First-principles data

According to r2SCAN+rVV10, the etch step PF3(g) → F (on 1 Sn) + PF2 (on 1 O and 1 Sn) (PF3 breaking its P-F bond) on bare (110)-oriented rutile SnO<sub>2</sub> surface (1.29 nm² cell) (remark: sensitive to the slab's thickness) has a scissile F–P bond length in the transition structure of 2.16 Å.